rutile TiO2, substitutional Cu impurity at the Ti site (Cu_Ti), charge +2, spin 5/2, about C1 symmetry, nucleus: Cu with 6 O at 1.95 to 1.97 Å, part of the defect and with the most spin; PBEsol on HSE06 geometries (remark: not checked against measurements; a lower, rearranged state exists; not a gapped ground state in this method); ⁶³Cu quadrupole coupling constant CQ 8.90 MHz